{"compound": "tetragonal AlMg3Zr4", "space_group": "P4/mmm, No. 123", "method": "MACE-MPA-0 (machine-learned potential)", "elastic stiffness constant C44 [GPa]": 70.95, "ν_VRH": 0.368}
{"compound": "cubic MgPd2", "space_group": "Fd-3m, No. 227", "method": "MACE-MPA-0 (machine-learned potential)", "incompressibility [GPa]": 108}